Simulation summary

Formula & Symmetry & Case & Method & Remark & Result \\
\hline
vacant O site near the boundary between non-crystalline Al$_2$O$_3$ and non-crystalline SiO$_2$ & - & 5.9 Å from interface 1 in a-SiO$_2$, coordinated by 2 Si & DFT-HSE06 & one site in one model; one charge is only metastable; not converged with the cell's size; this method missed its lab check & thermodynamic charge-state transition energy (-1/-2) measured from the valence band top of amorphous SiO$_2$ 6.60 eV; CTL (-1/-2) depth below the a-SiO$_2$ CBM 0.88 eV \\
gaseous TeO2F & - & name: fluorodioxotellurium & ωB97X-D3(BJ) & - & zero point energy (ZPE) 0.173 eV \\
Al5Mo & R-3c & r2SCAN structure & r2SCAN + Boltzmann transport with a constant mean free path & not checked against measurements & transverse Lorentz-force magnetoresistance Δρ/ρ (mean over three axes, B × MFP = 100 T nm) 1.9 %; transverse Lorentz-force magnetoresistance Δρ/ρ (mean over three axes, B × MFP = 1000 T nm) 33 %; longitudinal orbital MR ratio [ρ(B) − ρ(0)]/ρ(0) at Bℓ = 100 T nm, three-axis mean 0.88 %; longitudinal orbital MR ratio [ρ(B) − ρ(0)]/ρ(0) at Bℓ = 1000 T nm, three-axis mean 19 % \\
GaN (wurtzite), Zn content 8.33% and Hf content 8.33% of cation sites & - & stress-free, Ga$_{40}$Zn$_4$Hf$_4$N$_{48}$ SQS supercell, one configuration & DFT (LDA) & not checked against measurements & static k value perpendicular to the c-axis at fixed strain 10.36; κ$_{33}$ (static, fixed strain) 12.65 \\
reaction MoF$_6$* + Zn* → MoF$_5$* + ZnF* on the Mo(110) surface & - & - & optB88-vdW//rev-vdW-DF2 & the same calculation in rev-vdW-DF2 missed its lab check; an adsorbed state has a lower form, perhaps behind a barrier; only an estimate, as no saddle converged; further bonds break past the saddle & activation barrier with respect to the separately adsorbed reactants 0.57 eV \\
hcp Ti(0001) / C54 TiSi2(001) junction & - & written from lowest layer to highest, supercell of 19:7 surface cells, strained by no more than 0.9%, each crystal's close-packed rows at 11° to those just beneath, a-axis shortest, c-axis longest & r2SCAN + Landauer transport & this method missed its lab check on sharp joins of pure metals; an idealized interface; may not be converged & spin-up areal resistance 7.85 fΩ m²; specific resistance of the spin-down channel 7.43 fΩ m² \\
gas-phase ion-pair formation e⁻ + RuMeF2 → RuMeF⁺ + F⁻ + e⁻ & - & - & ωB97M-V//ωB97X-D3(BJ) & not checked against measurements & 0 K thermochemical limit for the reaction 9.76 eV \\
an isolated pair of neutral Ir atoms & - & lowest electronic state found, head-on collision, by centre-of-mass energy & scalar-relativistic LDA & not checked against measurements; lacks spin-orbit coupling, which matters here & turning-point distance for a collision energy of 1 eV 1.706 Å; turning-point distance for a collision energy of 3 eV 1.667 Å; turning-point distance for a collision energy of 10 eV 1.569 Å; turning-point distance for a collision energy of 30 eV 1.424 Å; turning-point distance for a collision energy of 100 eV 1.215 Å; turning-point distance for a collision energy of 300 eV 1.002 Å \\
low quartz (silica) & - & Au replacing Si (Au$_\text{Si}$), charge -2, spin 1/2, about C1 symmetry, nucleus: O with 1 Si at 1.55 Å and 1 Au at 2.38 Å, 2.38 Å from the atom with the most spin & r2SCAN on HSE06 geometries & - & ¹⁷O NQCC -2.48 MHz; site spin magnetisation (Voronoi-cell integration) 0.069 electrons \\
O vacancy in a-In$_2$O$_3$ & - & 180-atom cell, configuration 4 & DD-PBE0 + transition-state theory with r2SCAN prefactors & a learned potential made the glass; not checked against measurements; the highest saddle's energy is only estimated & common logarithm of the defect's diffusion coefficient in cm² s⁻¹, charge state +2, 100 °C -16.4; common logarithm of the defect's diffusion coefficient in cm² s⁻¹, charge state +2, 200 °C -13.2; common logarithm of the defect's diffusion coefficient in cm² s⁻¹, charge state +2, 300 °C -11.1; common logarithm of the defect's diffusion coefficient in cm² s⁻¹, charge state +2, 400 °C -9.6 \\
4H-SiC & P63mc & Cl on C's site, 4H polytype, charge 0, spin 1/2, on the hexagonal site of C, about Cs symmetry, nucleus: Cl with 3 Si at 2.20 to 2.51 Å, part of the defect, 2.51 Å from the atom with the most spin & PBEsol on HSE06 geometries & the isotropic part lacks core polarization; in a test radical the isotropic part was over 25% off the all-electron value & isotropic hyperfine parameter A$_{iso}$ of chlorine-35 41.6 MHz; anisotropic HFCC b for ³⁵Cl (A∥ = a$_{iso}$ + 2b) 2.07 MHz \\
amorphous Si$_3$N$_4$ with 4.3 NH$_2$ and 4.3 NH per 100 Å² of surface & - & reaction N-H* + Ru(EtCp)2 → N-Ru(EtCp)* + EtCpH (Ru(EtCp)2 = bis(ethylcyclopentadienyl)ruthenium) at a full inhibitor layer of butanoic acid (bound by nPrCOOH + NH2* → C4H7O2* + NH3; 4.3 per nm²), less one molecule per cell,, 10 Pa gas pressure, 1.16 nm² cell & transition-state theory on rev-vdW-DF2//r2SCAN+rVV10 & not checked against measurements; an unconfirmed saddle; its edge-sharing tetrahedra may be unusually reactive; one patch of a glass that a learned potential made; the separated products may be too high; the slab has a lower form; with estimated vibrations & log10 of the net turnover frequency in s⁻¹ at 150 °C, neglecting competing reactions -40.8; log10 of the net turnover frequency in s⁻¹ at 250 °C, neglecting competing reactions -33.3; log10 of the net turnover frequency in s⁻¹ at 350 °C, neglecting competing reactions -28.1 \\
an isolated pair of neutral Co atoms & - & lowest electronic state found, relative to the separate atoms & scalar-relativistic MP2 & not checked against measurements; far from CCSD(T), as second order isn't enough & interatomic potential at 1.8 Å -2.788 eV \\
NH$_3$ adsorbed on a (111) rhodium surface already carrying 1.9 ethylcyclopentadienyl ligands per square nanometer & - & in-plane cell area 1.57 nm² & r2SCAN+rVV10//rev-vdW-DF2 & the same calculation in rev-vdW-DF2 missed its lab check on clean surfaces; the slab's lower magnetic state isn't used; the clean surface's cell may differ in width & adsorption energy relative to that on the clean surface (positive = destabilized) 0.43 eV \\
the gas-phase reaction MoOF4 + SiH(OSiH3)3 → MoH(O)F3 + SiF(OSiH3)3 & - & second reactant: a molecular model of a hydride; surface modeled: silica & PW6B95-D3(BJ)//ωB97X-D3(BJ) (ωB97X-V for some structures) & not checked against measurements; part of the path wasn't followed, so the barrier may be higher & enthalpy barrier at 298 K with respect to the free reactants on the singlet potential energy surface 52.8 kJ mol⁻¹ \\
Zr-doped m-HfO$_2$ (P21/c), 75 cat% Zr & - & stress-free, Zr$_{24}$Hf$_8$O$_{64}$ SQS supercell, one configuration & HSE06 on r2SCAN+rVV10 geometries & not checked against measurements & highest occupied electronic level measured from that of the polar Pca2_1 structure, with energies lined up at the anions 0.01 eV; conduction band minimum relative to that of the polar Pca21 phase (aligned at the anions) -0.29 eV \\
gas-phase electron-impact dissociative ionization ZrF$_4$(CO) + e⁻ → F⁺ + ZrF$_3$(CO) + 2e⁻ & - & - & ωB97M-V//ωB97X-D3(BJ) & not checked against measurements & 0 K thermochemical limit for the reaction 23.94 eV \\
atomic Si adsorbed on Si-terminated CoSi2(111) precovered with 16.1 Si per nm² & - & 1.49 nm² cell & optB88-vdW//rev-vdW-DF2 & the same calculation in rev-vdW-DF2 missed its lab check on clean surfaces & formation energy ΔE$_f$ with respect to gaseous SiH$_4$ and H$_2$ 0.39 eV \\
zinc-blende aluminum phosphide & F-43m, #216 & Sn replacing Al (Sn$_\text{Al}$), q = +1, n$_{def}$ = 1 × 10²⁰ cm⁻³, no scattering by free carriers & HSE06 (partly with r2SCAN force constants) + T-matrix and Boltzmann transport & the same calculation in r2SCAN missed its lab check on dopants that give free carriers; the defect's scattering is probably a little low & lattice thermal conductivity at 300 K with defect scattering from force-constant changes only 97.5 W/(m·K) \\
•Ga≡As3 defect near the Al$_2$O$_3$/In$_{0.5}$Ga$_{0.5}$As(110) interface & - & 1.1 Å into the In$_{0.5}$Ga$_{0.5}$As from interface 1, its upper (110) face against Al$_2$O$_3$ & DFT-HSE06 & one site in one model & net spin moment, q = 0 1 μB; nearest-neighbour distance of the Ga atom (Ga–As), q = 0 2.462 Å; partial charge of the gallium atom from intrinsic atomic orbitals, charge state 0 -0.04 e; largest local magnetic moment by Hirshfeld analysis, on Ga, charge state 0 0.36 μB \\
otherwise H-saturated Ge(001)(2×1) & - & reaction SiHCl3(g) → SiHCl2* + Cl* (dissociative adsorption; SiHCl2 goes to the Ge atom and Cl to the Si atom) at the two atoms of one dimer (bare Ge and bare Si), A = 2.56 nm² per surface cell & r2SCAN+rVV10 & not checked against measurements & ΔE$_{ads}$ before reaction (negative if bound) -0.43 eV; energy change on going from the separated reactants to the product -2.12 eV \\
gaseous Cr(acac) & - & name: (acetylacetonato)chromium & ωB97M-V//ωB97X-D3(BJ) & - & chromium 4s content of the orbital containing the added electron in the relaxed negative ion 63 %; chromium 3d content of the orbital containing the added electron in the relaxed negative ion 12 %; proportion of the added electron's orbital lying outside the occupied shells of the free atoms at the optimized anion geometry 20 %; root-mean-square orbital radius r$_{rms}$ of the excess electron (relaxed anion) 2.5 Å \\
hydroxylated (001) surface of monoclinic HfO$_2$ with 7.6 bridging OH groups per nm² & - & surface Hf atom (bonded to 6 O, and to Cl of the adsorbate; 1.1 Å below the adsorbate-free surface's top heavy atom) beside the adsorbed product of the step O-H* + HfCl4 → O-HfCl3* + HCl, areal coverage of 0.95 per square nanometer & PBEsol ΔSCF on r2SCAN+rVV10 geometries & its lab check passed, but had no case like this; the product may have lower forms; less sure for a transition metal in a compound & ΔBE(Hf 4f7/2) vs. the substrate peak -0.03 eV \\
pair of neutral Ne and V atoms in vacuum & - & zero of energy at infinitely separated atoms, lowest electronic state obtained & scalar-relativistic LDA & not checked against measurements & interatomic potential at 1.5 Å 4.039 eV; interatomic potential at 1.6 Å 2.327 eV; interatomic potential at 1.8 Å 0.700 eV; interatomic potential at 2 Å 0.168 eV; interatomic potential at 2.2 Å 0.014 eV; interatomic potential at 2.4 Å -0.027 eV \\